Calculated properties

According to HSE06+D3, monoclinic stannous fluoride (SnF2) (C2/c, monoclinic) has a total magnetic moment per atom of 0.00 Bohr magnetons per atom.